Simulation summary

At the HSE06 level, HfReSe2Te2 (P-6m2) shows an average DOS within approximately ±0.2 eV of the Fermi level of 0.317 states/eV per atom.

According to PBEsol, SrRuIrSe6 (P312) has an average DOS within approximately ±0.2 eV of the Fermi level of 0.461 states/eV per atom.

At the r²SCAN level, Ti2AuZn (I4/mmm) shows an average DOS within approximately ±0.2 eV of the Fermi level of 1.093 states/eV per atom, a mean Fermi velocity ⟨vF⟩ of 3.857 10⁵ m/s, a directionally averaged bare plasma frequency of 5.588 eV, an in-plane Drude plasma frequency of 6.022 eV, an unscreened plasma frequency along c of 4.599 eV and an orientation-averaged ρλ product of 7.085 10⁻¹⁶ Ω m².

At the MS-B86bl level, β-Sn (+1.5% [100] uniaxial strain, lateral dimensions fixed) shows an average DOS within approximately ±0.2 eV of the Fermi level of 0.475 states/eV per atom and a mean Fermi velocity ⟨vF⟩ of 12.89 10⁵ m/s.

According to HSE06, KTlGe (P-6m2) has an average DOS within approximately ±0.2 eV of the Fermi level of 0.067 states/eV per atom.

According to HSE06, SrMgRh2Ge2 (P-3m1) has an average DOS within approximately ±0.2 eV of the Fermi level of 0.473 states/eV per atom.

At the optB88-vdW level, Ca2YS3 (P-3m1) shows an average DOS within approximately ±0.2 eV of the Fermi level of 0.227 states/eV per atom.

According to LDA, Mg2Sc2Ag3Zn (P-4m2) has an average DOS within approximately ±0.2 eV of the Fermi level of 0.596 states/eV per atom.

According to LDA, Hf2TaMo3 (Cmm2) has an average DOS within approximately ±0.2 eV of the Fermi level of 1.078 states/eV per atom.

According to r2SCAN-L, Zn2Ga (P-3m1) (remark: doubtful: the k-mesh, or the interpolation on it, may be too coarse) has an average DOS within approximately ±0.2 eV of the Fermi level of 0.276 states/eV per atom.

At the mBEEF level, ZrMo3N2 (Amm2) shows an average DOS within approximately ±0.2 eV of the Fermi level of 0.565 states/eV per atom.

According to rSCAN, NbW (Fd-3m) ([001] axis strained uniaxially by -2%) has an average DOS within approximately ±0.2 eV of the Fermi level of 0.619 states/eV per atom, a mean Fermi velocity ⟨vF⟩ of 7.538 10⁵ m/s, an E(ε) − E(0) of 6.684 meV atom⁻¹ and a σ (uniaxial, tension positive) of -6.251 GPa.

At the BEEF-vdW level, 1T-NbSe2 (P-3m1) (+5.4% shear deformation between [11-20] and [0001]) shows an average DOS within approximately ±0.2 eV of the Fermi level of 0.641 states/eV per atom, a mean Fermi velocity ⟨vF⟩ of 4.254 10⁵ m/s, an E(ε) − E(0) of 1.296 meV atom⁻¹ and a shear stress of 0.323 GPa.

At the r2SCAN+SOC level, Ta6Cd3Ag (Amm2) shows an average DOS within approximately ±0.2 eV of the Fermi level of 0.472 states/eV per atom.

At the r²SCAN level, Ta2AlC MAX phase (P63/mmc) (+1.2% biaxial strain in the (10-10) plane) shows an average DOS within approximately ±0.2 eV of the Fermi level of 0.317 states/eV per atom, an E(ε) − E(0) of 4.834 meV atom⁻¹ and a mean in-plane stress (negative in compression) of 4.382 GPa.

According to r²SCAN, ScHfZr3 (Cm) (+0.8% biaxial strain in the (001) plane) has an average DOS within approximately ±0.2 eV of the Fermi level of 1.424 states/eV per atom, an E(ε) − E(0) of 1.212 meV atom⁻¹ and a mean in-plane stress (negative in compression) of 0.981 GPa.

At the LDA level, TaHfW3 (I4mm) shows an average DOS within approximately ±0.2 eV of the Fermi level of 0.783 states/eV per atom.

According to PBEsol, WRuPtPd (Pmmm) has an average DOS within approximately ±0.2 eV of the Fermi level of 0.906 states/eV per atom, a mean Fermi velocity ⟨vF⟩ of 3.168 10⁵ m/s, a Hill shear modulus of 143.6 GPa, a Young's modulus (Voigt–Reuss–Hill average) of 372.2 GPa, a νH of 0.296 and a polycrystalline P-wave velocity of 5.432 km s⁻¹.

According to optB88-vdW, ordered LiGaS1.5Se0.5 (R3m) has an average DOS within approximately ±0.2 eV of the Fermi level of 0.549 states/eV per atom.

According to LAK, CoNi2Cd3 (P4/mmm) has an average DOS within approximately ±0.2 eV of the Fermi level of 0.565 states/eV per atom.

According to LDA (VWN)+SOC, Ta2NbIr (P4/mmm) has an average DOS within approximately ±0.2 eV of the Fermi level of 0.695 states/eV per atom and a mean Fermi velocity ⟨vF⟩ of 4.098 10⁵ m/s.

According to MS2, TiRhZn (P-3m1) has an average DOS within approximately ±0.2 eV of the Fermi level of 0.524 states/eV per atom.

At the vdW-DF3-opt1 level, TiTaSb (I4/mmm) (+5.4% shear deformation between [001] and [110]) shows an average DOS within approximately ±0.2 eV of the Fermi level of 0.632 states/eV per atom, an E(ε) − E(0) of 5.636 meV atom⁻¹ and a shear stress of 1.784 GPa.

According to rMS-RPBEl, Sc5Co4Ni (P4/mmm) ([100] axis strained uniaxially by +2.4%) has an average DOS within approximately ±0.2 eV of the Fermi level of 0.440 states/eV per atom, a spin polarization P close to the Fermi level of 26.70 % and a largest local magnetic moment (spin contribution) of 1.027 μ_B.

At the HSE06 level, CoNiAgIr (Pmm2) (+1% [010] uniaxial strain, lateral dimensions fixed) shows an average DOS within approximately ±0.2 eV of the Fermi level of 0.334 states/eV per atom, a spin polarization P close to the Fermi level of -16.46 %, a largest local magnetic moment (spin contribution) of 2.353 μ_B, an E(ε) − E(0) of 1.286 meV atom⁻¹ and a σ (uniaxial, tension positive) of 2.889 GPa.

According to PBEsol, Ti2AgAl3 (Cmmm) has an average DOS within approximately ±0.2 eV of the Fermi level of 0.535 states/eV per atom, a Hill shear modulus of 67.90 GPa, a Young's modulus (Voigt–Reuss–Hill average) of 171.2 GPa, a directionally averaged bare plasma frequency of 3.571 eV, an orientation-averaged ρλ product of 16.75 10⁻¹⁶ Ω m² and a νH of 0.260.

At the rVV10 level, TiCu3Ga4 (P4/mmm) shows an average DOS within approximately ±0.2 eV of the Fermi level of 0.524 states/eV per atom.

According to r²SCAN, Hf3Co2In3 (P-62m) has an average DOS within approximately ±0.2 eV of the Fermi level of 0.460 states/eV per atom.

According to MS2, Mo4AlC2As (P-6m2) (keeping the Nb4AlC2As lattice) has an average DOS within approximately ±0.2 eV of the Fermi level of 0.673 states/eV per atom.

According to BLYP, Ti2Se3 (R-3c) (+1% biaxial strain parallel to (0001), zero out-of-plane strain) has an average DOS within approximately ±0.2 eV of the Fermi level of 0.733 states/eV per atom.

At the optB86b-vdW+U level, SrIrGe2 (R-3m) shows an average DOS within approximately ±0.2 eV of the Fermi level of 0.592 states/eV per atom and a mean Fermi velocity ⟨vF⟩ of 4.142 10⁵ m/s.

According to r²SCAN, Ru2PtNi (Pmmm) has an average DOS within approximately ±0.2 eV of the Fermi level of 1.359 states/eV per atom and a mean Fermi velocity ⟨vF⟩ of 3.106 10⁵ m/s.